Calculated properties

thallium cerium manganese sulfide (Tl<sub>2</sub>Ce<sub>2</sub>MnS<sub>6</sub>) (space group C2/m, no. 12) by r2SCAN+rVV10 shifted to the HSE06 gap => long-wavelength index of refraction 2.77, electronic part of the relative permittivity (ε<sub>el</sub>) 7.69, 589 nm refractive index 2.72, birefringence Δn at long wavelengths 0.187, Δn at 589 nm 0.414, direct absorption onset at α = 1 μm⁻¹ 1.57 eV
NaPrW2O8 (space group C2/m) by r2SCAN shifted to the HSE06 gap => long-wavelength index of refraction 2.02, electronic part of the relative permittivity (ε<sub>el</sub>) 4.06, 589 nm refractive index 2.06, birefringence Δn at long wavelengths 0.041, Δn at 589 nm 0.046, ν<sub>d</sub> 31
Rb3Sm3ZrSe8 (space group R-3m) by r2SCAN+rVV10 shifted to the HSE06 gap => long-wavelength index of refraction 2.35, electronic part of the relative permittivity (ε<sub>el</sub>) 5.53, 589 nm refractive index 2.59, birefringence Δn at long wavelengths 0.192, Δn at 589 nm 0.316, direct absorption onset at α = 1 μm⁻¹ 2.46 eV
Rb2Cd2InCl7 (space group I4/mmm) by r2SCAN+rVV10 shifted to the HSE06 gap => long-wavelength index of refraction 1.80, electronic part of the relative permittivity (ε<sub>el</sub>) 3.25, 589 nm refractive index 1.84, birefringence Δn at long wavelengths 0.002, Δn at 589 nm 0.002, ν<sub>d</sub> 27